DFT results

r²SCAN run on H6NaSrY (space group #143) finished: magnetic moment = 0.00 μB/atom